Q: What does scalar-relativistic r2SCAN give for a single gas-phase pair of neutral Sb and Ba atoms (lowest-lying state found, taken as positive with the positive pole at Ba)?
A: The dipole moment with the atoms 2.4 Å apart is 7.45 D and the dipole moment with the atoms 2.6 Å apart is 9.04 D.